Simulation summary

formula  symmetry  functional  result
Er-Co-Sn compound ErCoSn  Pnma, orthorhombic  r2SCAN  antiferromagnetic ordering temperature in the absence of 4f moments 219 K; Curie–Weiss temperature excluding 4f moments -96 K
perovskite TmVO₃  -  r2SCAN  antiferromagnetic ordering temperature in the absence of 4f moments 75 K; mean-field ordering temperature excluding 4f moments 106 K; Curie–Weiss temperature excluding 4f moments -112 K; magnon energy bandwidth 32 meV; spin-wave velocity along the slowest direction 8.0 km/s